Calculated properties

CaIrAs [I41md] was studied in r2SCAN, where its shear modulus of elasticity equals 32.1 GPa, its Young's modulus (Y) equals 87.5 GPa, its transverse contraction ratio equals 0.36, its density equals 8.10 g/cc, its bulk modulus under hydrostatic loading equals 102 GPa and its elastic anisotropy (universal index) equals 0.39.

Within r2SCAN+U, Mn4(PO4)3 [Cc] is found to have a 3d orbital population per Mn atom (occupied states) of 5.1, a Mn 3d-band center vs. VBM (occupied states) of -3.05 eV, a 3p orbital population per P atom (occupied states) of 1.0, a P 3p-band center vs. VBM (occupied states) of -6.56 eV, a 2p orbital population per O atom (occupied states) of 5.1 and an O 2p-band center vs. VBM (occupied states) of -4.36 eV.

monoclinic Rb3La2UTe6 [C2/m, No. 12] was studied in r2SCAN+rVV10, where its effective electron mass in the a direction equals 0.49 m₀, its b-axis electron effective mass equals 0.49 m₀ and its effective electron mass along c* equals 0.69 m₀.

Within r2SCAN+U, La3MoO7 [P212121] is found to have a shear modulus of elasticity of 58.6 GPa, a Young's modulus (Y) of 151 GPa, a transverse contraction ratio of 0.29, a density of 6.31 g/cc, a bulk modulus under hydrostatic loading of 111 GPa and an elastic anisotropy (universal index) of 0.48.

VPd14Al [P4/mmm] was studied in r2SCAN, where its magnitude of the Al quadrupole coupling constant equals 1.35 MHz and its highest nuclear quadrupole resonance frequency of aluminum equals 0.405 MHz.

tetragonal Sr2NbO4 [I4/mmm, No. 139] was studied in r2SCAN, where its unscreened free-carrier plasma energy ħω_p equals 2.97 eV, its minimum unscreened plasma energy over polarizations equals 0.30 eV, its lowest bulk plasmon energy equals 1.73 eV, its photon-energy span of the clear window above the plasmon equals 2.62 eV, its solar-weighted absorptance of an optically thick sample equals 66 % and its visible transmittance T_vis at a film thickness of 10 nm equals 93 %.

Within r2SCAN, tetragonal MgRh2Al [P4/mmm, No. 123] is found to have a Rh 4d PDOS at EF (states/eV/Rh atom) of 0.34 and an Al 3p PDOS at EF (states/eV/Al atom) of 0.18.

Within r2SCAN, monoclinic BaRh2In2 [C2/m, No. 12] is found to have an Im ε_inter at ħω = 0.5 eV of 64, an Im ε_inter at ħω = 0.75 eV of 52, an Im ε_inter at ħω = 1 eV of 41, an Im ε_inter at ħω = 1.25 eV of 31, an Im ε_inter at ħω = 1.5 eV of 24 and an Im ε_inter at ħω = 2 eV of 18.

Within r2SCAN, monoclinic Na3Tm2ScS6 [C2/m, No. 12] (remark: 4f levels left out) is found to have an E above hull of 4 meV per atom and a density of 4.19 g/cc.

Within r2SCAN, tetragonal Ti5NbPd4 [P4/mmm, No. 123] is found to have a net magnetic moment μ of 0.0 Bohr magnetons per atom.

Within r2SCAN, rhombohedral Ca4Ga3 [R-3m, No. 166] is found to have a reflectance trough wavelength of 520 nm and a reflectance at the local minimum of the reflection spectrum of 56 %.

Within r2SCAN, HfCoSi [Cmcm] is found to have a density of states at the Fermi level of 0.38 per eV per atom.

Within r2SCAN, HfPd2Zn2 [C2/c] is found to have an unscreened free-carrier plasma energy ħω_p of 3.24 eV, a minimum unscreened plasma energy over polarizations of 2.96 eV, a lowest bulk plasmon energy of 12.19 eV, a plasmonic quality factor −ε1/ε2 at 633 nm of 0.10, a solar-weighted absorptance of an optically thick sample of 43 % and a visible transmittance T_vis at a film thickness of 10 nm of 24 %.

trigonal Ba9Sn3N2 [P-3m1, No. 164] was studied in r2SCAN, where its 5p orbital population per Ba atom (occupied states) equals 6.0, its DOS-weighted average of E − EF over occupied Ba 5p states equals -14.09 eV, its 5s orbital population per Sn atom (occupied states) equals 1.7, its DOS-weighted average of E − EF over occupied Sn 5s states equals -6.23 eV, its 5p orbital population per Sn atom (occupied states) equals 4.2 and its DOS-weighted average of E − EF over occupied Sn 5p states equals -0.88 eV.

orthorhombic CuAsSe2 [Pna2_1, No. 33] was studied in r2SCAN, where its atomic volume equals 24 Å3/atom.

cubic K2PtPuO6 [Fm-3m, No. 225] was studied in HSE06 (remark: In HSE06's run a moment on Pu fell from 2.06 to 0.00 μB. In many like cases that we examined, a state that kept its moment lay lower in HSE06, so this gap may be a higher state's, and far off), where its calculated smallest valence-to-conduction band separation at the same k-point equals 2.15 eV.

LiUBrF4 [C2/m] was studied in r2SCAN+U, where its E above hull equals 35 meV per atom and its density equals 5.28 g/cc.

monoclinic K3Sb2(NO3)2F7 [C2/m, No. 12] was studied in r2SCAN, where its magnitude of the N quadrupole coupling constant equals 0.110 MHz and its highest nuclear quadrupole resonance frequency of nitrogen equals 0.100 MHz.

triclinic C9H9Br3 [P-1, No. 2] was studied in r2SCAN+rVV10, where its bulk modulus K equals 13 GPa.

monoclinic C4H16Cl4N2O2Pd [P2_1/c, No. 14] was studied in r2SCAN+rVV10, where its m*_DOS (electrons) equals 23 m₀, its conduction band effective density of states Nc at 300 K equals 2.8e+21 per cm³, its gap to the next-higher conduction band equals 0.00 eV, its mh* equals 6.9 m₀, its hole DOS effective mass equals 7.3 m₀ and its effective density of states for holes at T = 300 K equals 4.9e+20 per cm³.

Within r2SCAN, tetragonal TaNbNiPd [P4mm, No. 99] is found to have a DOS at EF with SOC of 0.54 per eV per atom.

monoclinic Ag2Mn2InS6 [C2/m, No. 12] was studied in r2SCAN, where its 5p orbital population per In atom (occupied states) equals 1.6, its 3p orbital population per S atom (occupied states) equals 4.8 and its DOS-weighted average of E − EF over occupied S 3p states equals -3.36 eV.

Within r2SCAN, orthorhombic KCuTeS3 [Cmcm, No. 63] is found to have an E above hull of 88 meV per atom, an E_coh per atom of 3.10 eV/atom, a density of 3.93 g/cc and a formation energy with SOC of -0.447 eV/atom.

PuPdIn [P63/mmc] was studied in r2SCAN, where its atomic volume equals 21 Å3/atom.

Within r2SCAN, tetragonal La2Pd4ZnSi3 [P-4m2, No. 115] is found to have a 5d orbital population per La atom (occupied states) of 2.2, a DOS-weighted average of E − EF over occupied La 5d states of -2.57 eV, a 4f orbital population per La atom (occupied states) of 0.2, a DOS-weighted average of E − EF over occupied La 4f states of -2.07 eV, a 4d orbital population per Pd atom (occupied states) of 9.2 and a DOS-weighted average of E − EF over occupied Pd 4d states of -3.77 eV.

triclinic C13H10BrN3O3 [P-1, No. 2] was studied in r2SCAN+rVV10, where its electron band mass equals 6.30 m₀.

monoclinic Y2Ag7Al3 [P2/m, No. 10] was studied in r2SCAN, where its 4d orbital population per Y atom (occupied states) equals 2.0, its DOS-weighted average of E − EF over occupied Y 4d states equals -2.12 eV, its 4d orbital population per Ag atom (occupied states) equals 9.8, its DOS-weighted average of E − EF over occupied Ag 4d states equals -5.36 eV, its 3p orbital population per Al atom (occupied states) equals 2.7 and its DOS-weighted average of E − EF over occupied Al 3p states equals -3.07 eV.

tetragonal Cs2AuI4 [P4/mmm, No. 123] was studied in r2SCAN+rVV10, where its E above hull equals 85 meV per atom, its E_coh per atom equals 2.61 eV/atom, its density equals 4.68 g/cc and its formation energy with SOC equals -1.000 eV/atom.

Within r2SCAN, Ac2AgAu3 [Pmm2] is found to have a calculated E_gap with SO coupling of 0.00 eV.

monoclinic MgV2O6 [P2_1, No. 4] was studied in r2SCAN, where its E_f equals -2.6 eV/atom. Measurements on MgV2O6 (C2/m) find a formation enthalpy of -526.19 kcal/mol (298 K).

Within r2SCAN+rVV10, hexagonal SnTe2 [P6_3mc, No. 186] is found to have an Im ε_inter at ħω = 0.5 eV of 14, an Im ε_inter at ħω = 0.75 eV of 23, an Im ε_inter at ħω = 1 eV of 24, an Im ε_inter at ħω = 1.25 eV of 30, an Im ε_inter at ħω = 1.5 eV of 25 and an Im ε_inter at ħω = 2 eV of 10.

cubic Rh2FeGa [Fm-3m, No. 225] was studied in r2SCAN, where its unscreened free-carrier plasma energy ħω_p equals 4.47 eV, its lowest bulk plasmon energy equals 14.90 eV, its solar-weighted absorptance of an optically thick sample equals 46 %, its visible transmittance T_vis at a film thickness of 10 nm equals 16 % and its mean imaginary dielectric constant ε₂ due to interband transitions at wavelengths of 800 to 2500 nm equals 15.